rVV10 gives alpha-KrF2 in I4/mmm (at 4 GPa) a lowest zone-centre optic mode frequency (negative when imaginary) of 190.2 1/cm.
PET-OMat-S (machine-learned potential) predicts that In2Au4AsBi in I4/mmm (remark: doubtful: it relaxed to a cell whose proportions differ from the given one's by over 8%) has a lowest zone-centre optic mode frequency (negative when imaginary) of -36.74 1/cm.
HSE06 predicts that CdZrAg in P63/mmc has a lowest zone-centre optic mode frequency (negative when imaginary) of 46.54 1/cm.
PBEsol predicts that VAu3 in P4/mmm (remark: not the ground state; doubtful) has a lowest zone-centre optic mode frequency (negative when imaginary) of 60.50 1/cm.
PBEsol predicts that In7PSb6 in I-4m2 has a lowest zone-centre optic mode frequency (negative when imaginary) of 27.62 1/cm.
CAM-B3LYP predicts that zincblende beryllium selenide in F-43m ((111) plane strained biaxially by -1.2%) has a lowest zone-centre optic mode frequency (negative when imaginary) of 513.4 1/cm.
PBEsol gives Nb2Pd2LiAg in Amm2 (using the Zr2Pd2LiAg cell parameters) a lowest zone-centre optic mode frequency (negative when imaginary) of -85.93 1/cm.
SevenNet-l3i5 (machine-learned potential) predicts that Bi4S3O4 in Amm2 has a lowest zone-centre optic mode frequency (negative when imaginary) of 32.99 1/cm.
PET-OMat-S (machine-learned potential) predicts that MgZn4Se3Te2 in R3m ((0001) plane strained biaxially by +2%) has a lowest zone-centre optic mode frequency (negative when imaginary) of 31.91 1/cm.
r²SCAN predicts that MgCdS2 in P4/mmm has a lowest zone-centre optic mode frequency (negative when imaginary) of 86.28 1/cm.
r²SCAN+D3(BJ) gives InSbSSe2 in P3m1 (+4.5% shear deformation between [11-20] and [1-100]) a lowest zone-centre optic mode frequency (negative when imaginary) of 35.20 1/cm.
r²SCAN gives InSn in P4/mmm (+2% [100] uniaxial strain) (remark: doubtful: the k-mesh, or the interpolation on it, may be too coarse) a lowest zone-centre optic mode frequency (negative when imaginary) of -27.00 1/cm.